Simulation summary

With r2SCAN, we obtain for rhombohedral ordered Hg$_{0.25}$Zn$_{0.75}$S$_{0.75}$Te$_{0.25}$ (R3m, rhombohedral) (remark: without LO-TO splitting) a top zone-centre optical mode of 326 1/cm.
Calculations on Ga2AlNAs2 (Cm) with PET-OMat-S (machine-learned potential) (remark: without LO-TO splitting) yield a top zone-centre optical mode of 646 1/cm.
Calculations on orthorhombic ordered Mg$_{0.5}$Hg$_{0.5}$S (Pmn2$_{1}$, orthorhombic) with HSE06 (remark: without LO-TO splitting) yield a top zone-centre optical mode of 362 1/cm.
Calculations on monoclinic MnCuP$_{4}$ (P2/m, monoclinic) with r2SCAN (remark: without LO-TO splitting) yield a top zone-centre optical mode of 466 1/cm.
Calculations on orthorhombic BeHg$_{2}$S$_{3}$ (Imm2, orthorhombic) with r2SCAN (remark: without LO-TO splitting) yield a top zone-centre optical mode of 535 1/cm.
Calculations on tetragonal CdPbP$_{2}$ (I$\bar{4}$2d, tetragonal) with LDA (remark: without LO-TO splitting) yield a top zone-centre optical mode of 321 1/cm.
Calculations on rhombohedral ZrV$_{2}$C$_{2}$ (R$\bar{3}$m, rhombohedral) with HSE06 (remark: without LO-TO splitting) yield a top zone-centre optical mode of 643 1/cm.
With PBEsol, we obtain for tetragonal RuIn$_{3}$ (P4$_{2}$/mnm, tetragonal) (under biaxial strain of +2.4% in the (110) plane) (remark: without LO-TO splitting) a top zone-centre optical mode of 257 1/cm.
With r2SCAN, we obtain for Hf3CO2 (Immm) (+1% biaxial strain in the (001) plane) (remark: without LO-TO splitting) a top zone-centre optical mode of 705 1/cm.
Calculations on V2CrFe (Fm-3m) with PBEsol (remark: without LO-TO splitting) yield a top zone-centre optical mode of 302 1/cm.
With r2SCAN, we obtain for monoclinic silver(I) carbonate (under biaxial strain of +0.75% in the (010) plane) (remark: without LO-TO splitting) a top zone-centre optical mode of 1514 1/cm.
With PBEsol, we obtain for tetragonal NiZnAs (P4/nmm, tetragonal) (remark: without LO-TO splitting) a top zone-centre optical mode of 255 1/cm.
With PET-OMAD-S (machine-learned potential), we obtain for rhombohedral ordered Cd$_{0.6}$Mg$_{0.4}$S$_{0.2}$Te$_{0.8}$ (R3m, rhombohedral) (remark: without LO-TO splitting) a top zone-centre optical mode of 351 1/cm.
With LDA, we obtain for trigonal InSbSSe$_{2}$ (P3m1, trigonal) ([11$\bar{2}$0]–[1$\bar{1}$00] shear strain: +3%) (remark: without LO-TO splitting) a top zone-centre optical mode of 227 1/cm.
With r2SCAN, we obtain for rhombohedral PdPt$_{2}$Bi$_{2}$ (R$\bar{3}$m, rhombohedral) (under biaxial strain of +1% in the (0001) plane) (remark: without LO-TO splitting) a top zone-centre optical mode of 161 1/cm.
Calculations on cubic NbRuRhGa (F$\bar{4}$3m, cubic) with LDA (remark: without LO-TO splitting) yield a top zone-centre optical mode of 193 1/cm.
Calculations on CsCl-type LaIn (Pm$\bar{3}$m, cubic) with optB88-vdW (remark: without LO-TO splitting) yield a top zone-centre optical mode of 103 1/cm.
Calculations on rhombohedral In$_{3}$BP$_{3}$As (R3m, rhombohedral) with SevenNet-0 (machine-learned potential) (remark: without LO-TO splitting) yield a top zone-centre optical mode of 562 1/cm.
Calculations on cubic Pd$_{3}$Zn (Pm$\bar{3}$m, cubic) (under biaxial strain of +1.5% in the (001) plane) with r2SCAN (remark: without LO-TO splitting) yield a top zone-centre optical mode of 222 1/cm.
With HSE06, we obtain for M'-type yttrium orthotantalate ([010]–[100] shear strain: +3%) (remark: without LO-TO splitting) a top zone-centre optical mode of 828 1/cm. Experimentally, unstrained YTaO4 (M' (modified monoclinic), P2/c) has a highest zone-centre phonon of 818 cm⁻¹ (powder, Raman-active modes only, Raman spectroscopy).
With PET-MAD-S 1.6 (machine-learned potential), we obtain for RbLiGeF6 (P312) (remark: without LO-TO splitting) a top zone-centre optical mode of 605 1/cm.
With PET-OMAD-S (machine-learned potential), we obtain for CuSiBiS (R3m) (remark: without LO-TO splitting) a top zone-centre optical mode of 502 1/cm.
Calculations on cubic Ni$_{2}$PbO$_{4}$ (Fd$\bar{3}$m, cubic) with HSE12 (remark: without LO-TO splitting) yield a top zone-centre optical mode of 669 1/cm.
Calculations on hexagonal Sr$_{2}$FeAuP$_{2}$ (P$\bar{6}$m2, hexagonal) with PBEsol (remark: not the ground state; without LO-TO splitting) yield a top zone-centre optical mode of 310 1/cm.